defect complex of an oxygen vacancy and an added fluorine atom near the a-SiO2/a-InGaZnO4 heterointerface (model 2), 0.5 Å deep in a-InGaZnO4, measured from interface 2
functional: HISS
remark: one site in one model; shallow levels aren't counted
only stable charge state within the gap of amorphous InGaZnO4: 1 e